Computed values

amorphous InGaZnO4 of low density (5.53 g/cm³), Ga atom (bonded to 5 O; to 4 O without the defect; 2.60 Å from the defect) at interstitial H (charge -1; as a hydroxyl; nearest metals Ga at 2.6 Å, Ga at 2.7 Å, Zn at 2.8 Å, In at 2.9 Å and In at 3.0 Å) | HSE06 on r2SCAN geometries (remark: such values missed their lab check; a learned potential made the glass; metals trap two of the electrons, and in HSE06 such forms are almost never as stable as charge +1; includes a lasting rearrangement of the glass) | ⁷¹Ga quadrupolar coupling constant C_Q: -17.8 MHz